rock-salt zinc oxide (Fm-3m), -1.5% uniaxial strain along [111], other dimensions held by TASK (remark: doubtful) → hole mass (harmonic mean over directions) 0.790 m_e; vs measured: unstrained ZnO (wurtzite, P63mc): hole mass 0.59 m_e
CoNiPt6 (I4/mmm) by MACE-MPA-0 (machine-learned potential) → formation energy -0.06 eV per atom
RuNiCu3Al5 (P4mm) by vdW-DF-C09 → density of states within about 0.2 eV of the Fermi level 0.221 states/eV per atom
PdSiS₄ (P2/m) by LDA → density of states within about 0.2 eV of the Fermi level 0.087 states/eV per atom